First-principles data

gaseous GeCl2 (name: germanium dichloride) was studied in binary-encounter-Bethe (BEB) theory on Hartree-Fock orbitals with an ωB97M-V threshold, where its maximum total electron-impact ionization cross section equals 9.59 Å².

NiSi (Pnma) (MnP structure with b < a < c, under (010) biaxial tension, equal in-plane strains, zero out-of-plane normal stress) was studied in r2SCAN, where its length of the most stretched Ni–Ni bond at 3.5% biaxial strain equals 2.733 Å, its length of the most stretched Ni–Ni bond at 4% biaxial strain equals 2.746 Å, its length of the most stretched Ni–Ni bond at 6% biaxial strain equals 2.798 Å, its length of the most stretched Ni–Ni bond at 8% biaxial strain equals 2.849 Å, its length of the most stretched Ni–Ni bond at 10% biaxial strain equals 2.901 Å and its length of the most stretched Ni–Ni bond at 12% biaxial strain equals 2.953 Å.

Within rev-vdW-DF2, a single substitutional Ru impurity in the surface plane of Cu(111) is found to have a vertical position of Ru above the clean surface's outermost atoms of -0.01 Å, a distance of Ru from the ideal lattice position of 0.01 Å, a closest ruthenium–copper contact distance of 2.54 Å, an atoms-in-molecules (AIM) charge of ruthenium of -0.20 e and a max. host atom displacement of 0.03 Å.

A C interstitial in corundum-type Ga2O3 was studied in r2SCAN with HSE06 band edges (remark: a lower state may be missing; a charge may not be stable; the host's gap may be too narrow), where its (2+/-) charge transition level above the VBM equals 4.03 eV, its (2+/-) charge transition level below the CBM equals 0.60 eV, its (-/2-) charge transition level above the VBM equals 4.59 eV and its (-/2-) charge transition level below the CBM equals 0.04 eV.